Computed values

1. Zn2InVO6 [C2/c]: DFT (r2SCAN) hole eff. mass (b direction) 1.7 m_e, hole effective mass at 3° from the a* axis 6.3 m_e, valence-band hole effective mass at an angle of 3° to c 16 m_e
2. monoclinic Re$_2$PCl$_{13}$ [P2$_1$/m, #11]: r2SCAN+rVV10 hole eff. mass (b direction) 6.8 m_e, hole effective mass along a 12 m_e
3. Ca2GeAs2 [Cmc21]: DFT (r2SCAN) hole eff. mass (b direction) 0.21 m_e, hole effective mass along a 0.23 m_e, effective hole mass along the crystallographic c axis 0.84 m_e
4. monoclinic C$_5$H$_{10}$ [P2$_1$/c, #14]: r2SCAN+rVV10 effective mass of holes along c* 2.6 m_e, hole eff. mass (b direction) 3.4 m_e, hole effective mass along a 6.7 m_e
5. orthorhombic LuCmSe$_3$ [Cmcm, #63]: r2SCAN+rVV10 effective hole mass along the crystallographic c axis 0.27 m_e, hole eff. mass (b direction) 1.2 m_e, hole effective mass along a 1.3 m_e
6. K2Os(NO)(NO2)2Cl3 [P21/m]: DFT (r2SCAN) hole effective mass along a 5.4 m_e, hole eff. mass (b direction) 6.1 m_e
7. monoclinic HoIBr$_2$ [C2/m, #12]: r2SCAN+rVV10 hole effective mass at 3° from [101] 0.63 m_e, hole eff. mass (b direction) 1.9 m_e, hole effective mass at 2° from [10−1] 3.6 m_e
8. monoclinic AlTeBr [C2/m, #12]: r2SCAN+rVV10 hole eff. mass (b direction) 0.44 m_e, hole effective mass at 22° from [101] 1.4 m_e, hole effective mass at 22° from [10−1] 3.1 m_e
9. Ba3La2UP6 [C2/m]: r2SCAN+rVV10 hole effective mass m$_h$* at 7° from [100] 1.2 m_e, m$_h$* (7° from c*) 1.7 m_e, hole eff. mass (b direction) 1.7 m_e
10. monoclinic Y$_3$BiS$_6$ [P2$_1$/m, #11]: DFT (r2SCAN) valence-band hole effective mass at an angle of 9° to c 1.1 m_e, hole eff. mass (b direction) 1.7 m_e, hole effective mass at 9° from the a* axis 3.5 m_e
11. rhombohedral ZnBeTe$_2$ [R3m, #160]: r2SCAN+rVV10 hole effective mass in the ab plane 0.32 m_e, effective hole mass along the crystallographic c axis 1.2 m_e
12. monoclinic C$_9$H$_6$Cd$_2$Cl$_3$N$_7$ [P2$_1$, #4]: r2SCAN+rVV10 hole eff. mass (b direction) 9.2 m_e, hole effective mass at 5° from [10−1] 9.3 m_e
13. C2H12GaN2O11P3 [Cc]: r2SCAN+rVV10 effective hole mass along the crystallographic c axis 4.8 m_e
14. rhombohedral Ca$_6$Cr$_2$N$_6$H [R-3, #148]: DFT (r2SCAN) hole effective mass in the ab plane 5.8 m_e, effective hole mass along the crystallographic c axis 11 m_e
15. tetragonal CsK$_2$Ga$_9$ [I-4m2, #119]: DFT (r2SCAN) hole effective mass in the ab plane 0.18 m_e, effective hole mass along the crystallographic c axis 1.1 m_e
16. rhombohedral ordered Cs$_{0.625}$Rb$_{0.375}$Cl [R-3m, #166]: r2SCAN+rVV10 hole effective mass in the ab plane 2.4 m_e, effective hole mass along the crystallographic c axis 2.5 m_e
17. RbAgO [I4/mmm]: DFT (r2SCAN) effective hole mass along the crystallographic c axis 1.6 m_e
18. Li3Ca2PaSe6 [C2/m]: DFT (r2SCAN) m$_h$* (9° from c*) 1.2 m_e, hole effective mass m$_h$* at 9° from [100] 1.8 m_e, hole eff. mass (b direction) 1.8 m_e
19. tetragonal BaSn$_2$P$_2$ [P4$_2$mc, #105]: r2SCAN+rVV10 hole effective mass in the ab plane 0.52 m_e, effective hole mass along the crystallographic c axis 2.6 m_e
20. MgV4O8F4 [P1]: r2SCAN+U hole effective mass at 5° from [1−10] 5.2 m_e
21. monoclinic Mn$_2$O(PO$_4$) [C2/c, #15]: r2SCAN+U m$_h$* (4° from c*) 2.7 m_e, hole effective mass m$_h$* at 4° from [100] 3.3 m_e, hole eff. mass (b direction) 6.7 m_e
22. C4H8CdCl2N8 [P21/c]: r2SCAN+rVV10 valence-band hole effective mass at an angle of 3° to c 1.4 m_e, hole eff. mass (b direction) 3.4 m_e, hole effective mass at 3° from the a* axis 8.8 m_e
23. orthorhombic TlVO$_3$ [Pbcm, #57]: DFT (r2SCAN) hole eff. mass (b direction) 1.3 m_e, hole effective mass along a 2.8 m_e, effective hole mass along the crystallographic c axis 18 m_e
24. tetragonal Hg$_2$SnSe$_4$ [I-42m, #121]: r2SCAN+rVV10 hole effective mass in the ab plane 0.57 m_e, effective hole mass along the crystallographic c axis 0.71 m_e